Calculated properties

Al1 In1 O3 in R-3, no. 148; r2SCAN; E_form: -2.52 eV atom⁻¹
Ra3Pd2Ag3Tl in P-62m; r2SCAN; E_form: -0.26 eV atom⁻¹
Cu2 Mg1 Si2 in I4/mmm, no. 139; PBEsol; E_form: -0.12 eV atom⁻¹
B2 O6 Rb1 V1 in Pmn2_1, no. 31; r2SCAN; E_form: -2.54 eV atom⁻¹
B1 Cu1 N2 Na2 in I4/mmm, no. 139; HSE06; E_form: -0.38 eV atom⁻¹
Fe3GaH in Pm-3m; r2SCAN; E_form: -0.09 eV atom⁻¹
Ba3 Pt4 Sb2 in P-62m, no. 189; r2SCAN+rVV10; E_form: -0.90 eV atom⁻¹
SrNiO2 in Cmcm; r2SCAN; E_form: -2.08 eV atom⁻¹
Cu3 K1 Li2 P2 in R-3m, no. 166; r2SCAN; E_form: -0.44 eV atom⁻¹
I-Cu2WS4 in I-42m; r2SCAN+D4; E_form: -0.53 eV atom⁻¹
In4 Te5 in P-3m1, no. 164; r2SCAN+rVV10; E_form: -0.40 eV atom⁻¹
At1 Cl6 Li1 in R-3, no. 148; r2SCAN+rVV10; E_form: -0.86 eV atom⁻¹